Computed values

breaking of the Si-O bond in a cluster model of SiO₂, SiF₃-OSiH₃, on reaction with F⁻ in the aqueous phase, plus 3 explicit H2O, etchant conc. 1 M, proceeding associatively | ωB97M-V/SMD//B3LYP-D4 (remark: this method missed its lab check) | ΔG‡ component at 25 °C from the electronic energy in vacuum 116.6 kJ/mol | continuum solvation component of the Gibbs free energy barrier at 25 °C -83.3 kJ/mol | ΔZPE‡ at 25 °C -6.6 kJ/mol | ΔH‡_thermal (25 °C, excl. ZPE) -9.0 kJ/mol | −TΔS‡ at 25 °C 22.0 kJ/mol
In–P bond cleavage in In(OH)₂(H₂O)-PH₂ (a cluster model of InP) by HF in aqueous solution, 6 extra explicit H2O, [etchant] = 1 M, incoming ligand coordinates to the metal first | ωB97M-V/SMD//B3LYP-D4 (remark: this method missed its lab check; the metal has fewer neighbors than in many solids, so may react far more easily than its film; the metal may hold too few waters; ωB97M-V's barriers on metals are below measured ones) | ΔG‡ component at 25 °C from the electronic energy in vacuum 113.8 kJ/mol | continuum solvation component of the Gibbs free energy barrier at 25 °C -21.3 kJ/mol | ΔZPE‡ at 25 °C -10.0 kJ/mol | ΔH‡_thermal (25 °C, excl. ZPE) -4.4 kJ/mol | −TΔS‡ at 25 °C 12.3 kJ/mol
cleavage of the Si–Si bond in the Si cluster model Si(OH)₃-SiF₃ by aqueous F⁻, plus 3 explicit H2O, etchant conc. 1 M, proceeding associatively | ωB97M-V/SMD//B3LYP-D4 (remark: this method missed its lab check) | ΔG‡ component at 25 °C from the electronic energy in vacuum -168.0 kJ/mol | continuum solvation component of the Gibbs free energy barrier at 25 °C 114.9 kJ/mol | ΔZPE‡ at 25 °C 14.0 kJ/mol | ΔH‡_thermal (25 °C, excl. ZPE) -4.9 kJ/mol | −TΔS‡ at 25 °C 66.8 kJ/mol
oxidation by aqueous H₂SO₅ of the Si-Si bond at a (100)-like SiH₂-Si edge site of the H-terminated Si10 cage model of silicon, +3 explicit H2O, [preassociated etchant] = 1 M, one-step oxidation | ωB97M-V/SMD//B3LYP-D4 (remark: this method missed its lab check) | ΔG‡ component at 25 °C from the electronic energy in vacuum 194.6 kJ/mol | continuum solvation component of the Gibbs free energy barrier at 25 °C -103.2 kJ/mol | ΔZPE‡ at 25 °C -3.7 kJ/mol | ΔH‡_thermal (25 °C, excl. ZPE) 1.5 kJ/mol | −TΔS‡ at 25 °C 53.6 kJ/mol
aqueous-phase rupture of the Si–O linkage in Si(OH)₃-OGe(OH)₃, a cluster mimicking the oxide on SiGe, by H₃PO₄ in the presence of H₃O⁺, 3 additional explicit water molecules, 1 M preassociated etchant, associative pathway | ωB97M-V/SMD//B3LYP-D4 (remark: this method missed its lab check) | ΔG‡ component at 25 °C from the electronic energy in vacuum -54.3 kJ/mol | continuum solvation component of the Gibbs free energy barrier at 25 °C 37.3 kJ/mol | ΔZPE‡ at 25 °C 11.7 kJ/mol | ΔH‡_thermal (25 °C, excl. ZPE) -5.8 kJ/mol | −TΔS‡ at 25 °C 72.4 kJ/mol
[In(OH)₃-OSi(OH)₃]⁻ + HF₂⁻ reaction (In–O bond cleavage, aqueous, cluster model of In silicate), 3 extra explicit H2O, [etchant] = 1 M, incoming ligand coordinates to the metal first | ωB97M-V/SMD//B3LYP-D4 (remark: this method missed its lab check; continuum solvation is poor at so high a charge; the metal has fewer neighbors than in many solids, so may react far more easily than its film; the metal may hold too few waters; ωB97M-V's barriers on metals are below measured ones; forms with a further bridge, which can be much lower, were left out) | ΔG‡ component at 25 °C from the electronic energy in vacuum 8.7 kJ/mol | continuum solvation component of the Gibbs free energy barrier at 25 °C 35.2 kJ/mol | ΔZPE‡ at 25 °C -20.4 kJ/mol | ΔH‡_thermal (25 °C, excl. ZPE) -1.9 kJ/mol | −TΔS‡ at 25 °C 3.1 kJ/mol
acid (H₃O⁺) hydrolysis of the Zr–O bond of the Zr silicate cluster model Zr(OSiH₃)₂(OH)–OSiH₃ in water, 3 extra explicit H2O, [etchant] = 1 M, hydrolysis pathway | ωB97M-V/SMD//B3LYP-D4 (remark: this method missed its lab check; the metal has fewer neighbors than in many solids, so may react far more easily than its film; the metal may hold too few waters; ωB97M-V's barriers on metals are below measured ones; forms with a further bridge, which can be much lower, were left out) | ΔG‡ component at 25 °C from the electronic energy in vacuum 62.5 kJ/mol | continuum solvation component of the Gibbs free energy barrier at 25 °C -7.6 kJ/mol | ΔZPE‡ at 25 °C -8.6 kJ/mol | ΔH‡_thermal (25 °C, excl. ZPE) 0.7 kJ/mol | −TΔS‡ at 25 °C -0.6 kJ/mol
aqueous SiF₃-OSi(OH)₃ + OH⁻ reaction (Si–O cleavage, SiO₂ cluster model), plus 6 explicit H2O, etchant conc. 1 M, proceeding associatively | ωB97M-V/SMD//B3LYP-D4 (remark: this method missed its lab check) | ΔG‡ component at 25 °C from the electronic energy in vacuum 118.7 kJ/mol | continuum solvation component of the Gibbs free energy barrier at 25 °C -62.6 kJ/mol | ΔZPE‡ at 25 °C -4.5 kJ/mol | ΔH‡_thermal (25 °C, excl. ZPE) -4.1 kJ/mol | −TΔS‡ at 25 °C 9.6 kJ/mol
aqueous AlCl₂(H₂O)-PH₂ + OH⁻ reaction (Al–P cleavage, AlP cluster model), 3 extra explicit H2O, [etchant] = 1 M, hydrolysis pathway | ωB97M-V/SMD//B3LYP-D4 (remark: this method missed its lab check; a lower path may exist; the metal has fewer neighbors than in many solids, so may react far more easily than its film; the metal may hold too few waters; ωB97M-V's barriers on metals are below measured ones) | ΔG‡ component at 25 °C from the electronic energy in vacuum 70.3 kJ/mol | continuum solvation component of the Gibbs free energy barrier at 25 °C -22.7 kJ/mol | ΔZPE‡ at 25 °C -5.4 kJ/mol | ΔH‡_thermal (25 °C, excl. ZPE) -2.8 kJ/mol | −TΔS‡ at 25 °C 6.7 kJ/mol
the aqueous cleavage of the Si-Si bond of SiF3-SiH3 (a cluster model of silicon) by acid hydrolysis with H3O⁺, 3 further explicit waters, etchant at 1 mol/L, associative path | ωB97M-V/SMD//B3LYP-D4 (remark: this method missed its lab check; probably too high, as the hydronium must stay beside the bond) | ΔG‡ component at 25 °C from the electronic energy in vacuum 273.7 kJ/mol | continuum solvation component of the Gibbs free energy barrier at 25 °C -173.0 kJ/mol | ΔZPE‡ at 25 °C 9.6 kJ/mol | ΔH‡_thermal (25 °C, excl. ZPE) -6.2 kJ/mol | −TΔS‡ at 25 °C 65.7 kJ/mol
breaking of the Si–O bond of Si(OH)₂–O by water, with NH₃ as helper, in aqueous solution, in the Si(OH)₂O(SiH₂O)₃ ring representing SiO₂, plus 3 explicit H2O, etchant conc. 1 M, proceeding associatively | ωB97M-V/SMD//B3LYP-D4 (remark: this method missed its lab check) | ΔG‡ component at 25 °C from the electronic energy in vacuum -12.9 kJ/mol | continuum solvation component of the Gibbs free energy barrier at 25 °C -4.5 kJ/mol | ΔZPE‡ at 25 °C 16.7 kJ/mol | ΔH‡_thermal (25 °C, excl. ZPE) -4.3 kJ/mol | −TΔS‡ at 25 °C 67.5 kJ/mol
aqueous cleavage of the Si-B bond of SiH2(OH)-BH3⁻ (a cluster model of boron-doped silicon) by HF2⁻ with NH4⁺, 3 additional explicit water molecules, 1 M preassociated etchant, direct pathway without adduct formation | ωB97M-V/SMD//B3LYP-D4 (remark: this method missed its lab check) | ΔG‡ component at 25 °C from the electronic energy in vacuum -13.7 kJ/mol | continuum solvation component of the Gibbs free energy barrier at 25 °C 52.1 kJ/mol | ΔZPE‡ at 25 °C 3.4 kJ/mol | ΔH‡_thermal (25 °C, excl. ZPE) -2.4 kJ/mol | −TΔS‡ at 25 °C 53.7 kJ/mol